{"compound": "cubic Cu", "space_group": "#225", "system": "pair of substitutional zirconium (replacing copper) and interstitial hydrogen atoms, separated by 2.07 Å, 4 host atoms adjacent to both, 5 Cu around H, 108-site supercell", "method": "r²SCAN", "remark": "not checked against measurements", "E_b (positive if bound) [eV]": 0.053}
{"compound": "the gas-phase dissociative electron attachment e⁻ + CoCl(CO) → Co(CO) + Cl⁻", "method": "CCSD(T)//ωB97X-D3(BJ)", "remark": "not checked against measurements", "thermochemical threshold at 0 K [eV]": 1.12}
{"compound": "α-cristobalite SiO2(101) with 4.9 single silanols per nm²", "system": "C atom (in C12H31MoN4; bonded to 3 H and C; C-C 1.53 Å; one of 3 alike) of the adsorbed product of the step O-H* + Mo(NtBu)2(NMe2)2 → O-Mo(NtBu)(NHtBu)(NMe2)2*, coverage 0.61 per nm²", "method": "PBEsol ΔSCF on r²SCAN+rVV10 geometries", "remark": "its lab check passed, but had no case like this; the product may have lower forms", "C 1s core-level binding energy (CLBE, from the surface's pre-adsorption vacuum level, aligned to one measured peak) [eV]": 289.96}
{"compound": "wurtzite AlN with Sc on 33.3% of the cation sites, with the dopants filling adjacent basal planes in turn", "system": "stress-free, Al32Sc16N48 cell", "method": "r²SCAN", "remark": "the same calculation in r2SCAN+rVV10 missed its lab check", "electromechanical coupling coefficient k_t² [%]": 8.3}
{"compound": "monoclinic HfO2", "system": "Ti_Hf, total magnetic moment 0 μB for q = 0 and 1 μB for q = -1", "method": "r²SCAN", "remark": "from an extrapolated curve; such barriers missed their lab check, and real ones can be far lower", "ΔE_b for electron capture, q = 0 (classical, from potential energy curves along the configuration coordinate) [eV]": 0.04}
{"compound": "elementary step SiClF* + * → SiCl* + F* on tetragonal MoSi2(112) with Si termination", "method": "harmonic transition-state theory on r²SCAN+rVV10//rev-vdW-DF2", "remark": "the same calculation in rev-vdW-DF2 missed its lab check on barriers; the surface itself rearranges; the saddle has no imaginary mode on a rigid slab", "log10 of the reverse rate constant in s⁻¹ at 300 °C, per site at unit coverages": 3.5}
{"compound": "[SbOCl2(OH)3]²⁻ in aqueous solution", "system": "octahedral, spin multiplicity 1", "method": "B3LYP-D4/C-PCM with 12 explicit outer waters", "average first-shell Sb–Cl distance [Å]": 2.538, "mean Sb–oxo bond distance [Å]": 1.914, "mean bond length ⟨Sb–OH⟩ [Å]": 2.021, "number of hydrogen bonds donated to outer-sphere water molecules": 3, "number of H-bonds accepted by the solute from the outer waters": 9}
{"compound": "the gas-phase ion-pair formation e⁻ + MoBr(CO) → Mo(CO)⁺ + Br⁻ + e⁻", "method": "B2GP-PLYP-D3(BJ)//ωB97X-D3(BJ)", "remark": "not checked against measurements", "thermochemical threshold at 0 K [eV]": 7.31}
{"compound": "bare Co(0001)", "system": "3-hexyne adsorbed, 0.84 nm² cell, gas at 10 Pa", "method": "transition-state theory on r²SCAN+rVV10", "log₁₀ of the equilibrium fractional surface coverage of the undissociated molecule at 250 °C, reactions excluded": 0.0}
{"compound": "layer-ordered wurtzite AlN with In on 25% of cation sites, all in every second (0001) cation layer", "system": "supercell of Al36In12N48, σ_ij = 0 for all components", "method": "r²SCAN+rVV10", "average volume per cation [Å³]": 23.09, "c/a ratio": 1.620, "average internal cell parameter u, in units of c": 0.3775}
{"compound": "bare Cu(111) as against amorphous SiO2 with 4.1 × 10¹⁴ OH/cm²", "system": "initial uptake of methoxo(methyl)bis(methylcyclopentadienyl)hafnium after the inhibitor trimethoxy(propyl)silane (100 Pa; a layer with a one-molecule gap in each cell wherever it stays), precursor pressure of 10 Pa", "method": "transition-state theory on r²SCAN+rVV10 (no better than guessing on published processes)", "remark": "this method missed its lab check on sticking probabilities; first steps on ideal surfaces, not a film's selectivity; one patch of a glass that a learned potential made; the limits are for a further step that takes 1 s or no time; the reference surface relaxed to a lower form; the slab has a lower form; this approach missed its lab check on selectivity; uptake on Cu(111) may be too high", "lower bound on log10 of the ratio of uptake rates, Cu(111) to SiO2, at 150 °C": -5.2, "lower bound on log10 of the ratio of uptake rates, Cu(111) to SiO2, at 250 °C": -5.1, "lower bound on log10 of the ratio of uptake rates, Cu(111) to SiO2, at 350 °C": -4.3, "upper limit of log10 of the uptake rate on Cu(111) over that on SiO2 at 150 °C": 0.0, "upper limit of log10 of the uptake rate on Cu(111) over that on SiO2 at 250 °C": -0.1, "upper limit of log10 of the uptake rate on Cu(111) over that on SiO2 at 350 °C": 0.0}
{"compound": "polar Pca2₁ phase of ZrO2 with 6.25 cat.% Sc and 6.25 cat.% V", "system": "fully relaxed Zr28Sc2V2O64 supercell, one special quasi-random structure", "method": "r²SCAN", "remark": "not checked against measurements", "lattice parameter a [Å]": 5.323, "lattice constant b [Å]": 5.049, "lattice constant c [Å]": 5.089}